1. niobium disilicide [P6222], solute K atoms, Δμ_i ≤ 0 and vacancy E_f ≥ 0 as the only bounds on the rich limits, no limits from other compounds: RPBE on r²SCAN geometries (remark: the same calculation in r2SCAN missed its lab check) Q (V_Si mechanism, equilibrium, Nb-rich, from the most stable site) 1.74 eV, Si-rich equilibrium activation enthalpy of diffusion via V_Si, with its most stable site as the zero of energy 3.39 eV
2. MoSi2 [I4/mmm], dissolved Cd, rich limits set by the pure elements or spontaneous vacancies, ignoring other compounds: DFT-r2SCAN (remark: this method missed its lab check; may not be converged with the cell's size; this route is in doubt) Q (V_Si mechanism, equilibrium, Mo-rich, from the most stable site) 2.64 eV, Si-rich equilibrium activation enthalpy of diffusion via V_Si, with its most stable site as the zero of energy 3.34 eV